DFT results

With r²SCAN, we obtain for the (10-2) surface of Zr2V3Si4 (P21/c) a workfunction of 3.5 eV.